HSE06-D3(BJ)//r2SCAN+rVV10 gives the etch step (*O)3Si(CH3) + H2O(g) → (*O)3Si(OH) + CH4(g) (H2O replacing CH3) on α-cristobalite SiO2(101) with 4.9 Si-CH3 per nm² (simulation box with 1.63 nm² in-plane area) (remark: r2SCAN+rVV10 missed its lab check on barriers) an Ea (from the adsorbed state) of 2.37 eV, a transition-state energy minus the sum of the isolated reactant energies of 2.05 eV, a reverse activation barrier with respect to the adsorbed final state of 3.24 eV and a max(E_later − E_earlier) over all pairs of states on the reaction pathway, desorption included of 2.37 eV.
HSE06-D3(BJ)//r2SCAN+rVV10 gives the reaction O-H* + SiH3Cl → O-SiH3* + HCl on amorphous Si₂N₂O surface terminated with 1.7 NH₂, 3.4 OH and 3.4 NH groups per nm² (1.18 nm² of surface per supercell) (remark: r2SCAN+rVV10 missed its lab check on barriers; its edge-sharing tetrahedra may be unusually reactive; one patch of a glass that a learned potential made; the slab has a lower form) an activation barrier relative to the adsorbed state of 0.63 eV and a transition-state level, with the zero of energy at the separated reactants of 0.11 eV.
rev-vdW-DF2//r2SCAN+rVV10 predicts that the reaction HfCp(NMe2)3 → Hf(C5H5)(NMe2)2* + NMe2* (dissociative adsorption) on TiN(100) surface without adsorbates (slab model with a 1.16 nm² lateral cell) (remark: r2SCAN+rVV10 missed its lab check on barriers; crowded by its periodic images; its electronic state is in doubt) has an Ea from the adsorbed state of 0.82 eV, a ΔE‡ measured from the infinitely separated reactants of -0.84 eV, an activation energy of the reverse reaction of 1.42 eV and an Ea,overall (largest energy increase from any state to a later one) of 0.82 eV.
HSE06-D3(BJ)//r2SCAN+rVV10 predicts that the reaction BH3(g) → BH2* + H* (dissociative adsorption) at the two atoms of one dimer (bare Si and bare Si) on clean Si0.5Ge0.5(001)-2×1 (2.46 nm² cell) (remark: r2SCAN+rVV10 missed its lab check on barriers; one random arrangement of the alloy) has an Ea from the adsorbed state of 0.10 eV, a ΔE‡ measured from the infinitely separated reactants of -2.01 eV and an activation energy of the reverse reaction of 0.01 eV.
HSE06-D3(BJ)//r2SCAN+rVV10 predicts that the reaction Mo(NMe2)4 → Mo(NMe2)3* + NMe2* (with one of the surface's OH pulled off it and onto the Mo in the product's settled form, so that the unit has no bond to the surface; Mo(NMe2)4 = tetrakis(dimethylamido)molybdenum) on amorphous Al₂O₃ with 7.2 OH/nm² (1.11 nm² of surface per supercell) (remark: r2SCAN+rVV10 missed its lab check on barriers; a higher saddle may lie on the way; a lower, reacted state exists; a structure isn't fully relaxed; crowded by its periodic images; one patch of a glass that a learned potential made; other bonds change too; the slab has a lower form) has an activation barrier relative to the adsorbed state of 1.34 eV.
optB88-vdW//r2SCAN+rVV10 predicts that the reaction Mo(PhEt)2 → C16H19Mo* + H* (by C-H scission; Mo(PhEt)2 = bis(ethylbenzene)molybdenum) at a full inhibitor layer of butanethiol (bound by BuSH → C4H9* + S* + ½ H2; 2.7 per nm²), less one molecule per cell, on clean W(110) (1.48 nm² of surface per supercell) (remark: not checked against measurements) has an activation barrier relative to the adsorbed state of 0.53 eV.
optB88-vdW//r2SCAN+rVV10 gives the reaction NH2* + BuSH → SBu* + NH3 (BuSH = butanethiol) on NH₂/H-terminated Si(100)-(2×1) (one of each per dimer, all NH₂ on the same side of the dimer row) (1.18 nm² of surface per supercell) (remark: r2SCAN+rVV10 missed its lab check on barriers) an activation barrier relative to the adsorbed state of 0.51 eV and a transition-state level, with the zero of energy at the separated reactants of -0.15 eV.
HSE06-D3(BJ)//r2SCAN+rVV10 gives the etch step (*Ge)2GeCl2 + HCl(g) → (*Ge)GeCl3 + *GeH (HCl breaking the Ge-Ge back bond; once the site has reacted with 1 HCl) on Ge(111) with one Cl on each top Ge atom (periodic surface cell, 1.25 nm² in area) (remark: r2SCAN+rVV10 missed its lab check on barriers; a barrierless path may exist; a higher saddle may lie on the way; includes the strain of a crowded layer; other bonds change too; the saddle covers only a later part of the step) an Ea from the adsorbed state of 1.44 eV, a relative energy of the transition state, with the separated reactants as zero of 1.26 eV and an Ea,overall (largest rise from any state to a later one) of 1.44 eV.
optB88-vdW//r2SCAN+rVV10 gives the reaction O-H* + MoCl5 → O-MoCl4* + HCl at a full inhibitor layer of aniline (bound by aniline + OH* → C6H6N* + H2O; 4.2 per nm²) on amorphous HfO₂ with 6.7 OH/nm² (1.19 nm² of surface per supercell) (remark: not checked against measurements; one patch of a glass that a learned potential made; the adsorbed precursor is ionized, so this holds only at about one per cell) an activation barrier relative to the adsorbed state of 2.72 eV.
PBE0-D3(BJ) on r2SCAN+rVV10 geometries predicts that the reaction Si-O + NH3 → Si-NH2 + H-O of one molecule with one Si-O bond in non-crystalline Si₄O₅N₂ (bond with min. ETS among those tested) (remark: barely checked against measurements; a learned potential made the glass; probably about 0.2 eV too low, to judge by coupled cluster on molecules) has a reaction barrier measured from the molecule's most stable state beside the bond of 0.62 eV.
r2SCAN+rVV10 gives the reaction C7H5O2* + H* → C6H6 + CO2* at a full inhibitor layer of benzoic acid (bound by PhCOOH + NH2* → C7H5O2* + NH3; 4.3 per nm²) on NH₂/NH-terminated amorphous Si₃N₄ (4.3 NH₂/nm², 4.3 NH/nm²) (1.16 nm² of surface per supercell) (remark: this method missed its lab check on layers' densities and losses; its edge-sharing tetrahedra may be unusually reactive; one patch of a glass that a learned potential made; the slab has a lower form) an Ea of 3.80 eV, a reaction energy ΔE, products in the adsorbed state of 0.33 eV, a reaction energy to the separated products of 0.86 eV and a desorption energy E_des of the gas-phase product of 0.53 eV.
HSE06-D3(BJ)//r2SCAN+rVV10 gives the reaction O-H* + O-Ti(OiPr)3* → (O)2Ti(OiPr)2* + iPrOH (later ligand exchange; following O-H* + Ti(OiPr)4 → O-Ti(OiPr)3* + iPrOH; the grafted Ti is bonded to one O and one OH of the surface) on hydroxylated anatase TiO₂(001) surface with a terminal OH density of 4.7 nm⁻² (slab model with a 1.28 nm² lateral cell) (remark: r2SCAN+rVV10 missed its lab check on barriers) an Ea of 0.16 eV, an Eb,rev referenced to the adsorbed products of 0.07 eV and a max(Ej − Ei) over all states i and later states j of the reaction path, including the desorbed state of 1.45 eV.
rev-vdW-DF2//r2SCAN+rVV10 gives the etch step *Cu + *H → CuH(g) (the Cu is an adatom, and takes H from the terrace) on Cu(100) with 1.0 H per nm² on its terrace (1.01 nm² cell) (remark: not checked against measurements; a higher saddle may lie on the way) an Ea of 0.22 eV, a reverse barrier height referenced to the adsorbed products of 0.07 eV and a largest cumulative energy rise from any state to a later one on the reaction and desorption pathway of 2.58 eV.
rev-vdW-DF2//r2SCAN+rVV10 gives the reaction O-H* + SiH(NMe2)3 → O-SiH(NMe2)2* + HNMe2 (first ligand exchange) on hydroxylated ZnO (wurtzite) (0001), 5.6 bridging OH/nm^2 (slab model with a 1.08 nm² lateral cell) (remark: r2SCAN+rVV10 missed its lab check on barriers; a higher saddle may lie on the way; the polar slab has an unscreened field) an Ea from the adsorbed state of 0.51 eV, a ΔE‡ measured from the infinitely separated reactants of -0.44 eV, an Eb,rev referenced to the adsorbed products of 0.20 eV and a max(Ej − Ei) over all states i and later states j of the reaction path, including the desorbed state of 0.88 eV.
rev-vdW-DF2//r2SCAN+rVV10 predicts that the reaction Cl* + H* → HCl(g) (recombinative desorption) at the two atoms of one dimer (Si-Cl and Si-H) on H-terminated Si(001)-(2×1) apart from the reaction site, with one subsurface P atom directly below the reaction site (slab model with a 2.36 nm² lateral cell) (remark: r2SCAN+rVV10 missed its lab check on barriers) has an Ea of 1.94 eV, an Eb,rev referenced to the adsorbed products of 0.12 eV and a max(Ej − Ei) over all states i and later states j of the reaction path, including the desorbed state of 1.99 eV.
RPBE//r2SCAN+rVV10 predicts that the reaction O-H* + O-Hf(NMe2)3* → (O)2Hf(NMe2)2* + HNMe2 (later ligand exchange; following O-H* + Hf(NMe2)4 → O-Hf(NMe2)3* + HNMe2; the grafted Hf is bonded to one O and one OH of the surface) on amorphous Ta₂O₅ with 4.7 OH/nm² (slab model with a 1.27 nm² lateral cell) (remark: r2SCAN+rVV10 missed its lab check on barriers; one patch of a glass that a learned potential made) has an activation energy relative to the initial point of the path of 0.74 eV, an Eb,rev referenced to the adsorbed products of 1.32 eV and a max(Ej − Ei) over all states i and later states j of the reaction path, including the desorbed state of 1.08 eV.